Calculated properties

SnGa4S7 in Pc was studied in r2SCAN, where its position of the strongest Raman peak equals 267 cm^-1, its percentage contribution of the strongest mode to the total integrated Raman intensity equals 24, its Raman scattering efficiency of the most intense mode equals 790 ×10⁻⁹ per cm per sr, its Raman scattering efficiency integrated over the whole spectrum equals 3300 ×10⁻⁹ per cm per sr and its Tr(ε∞)/3 equals 5.55.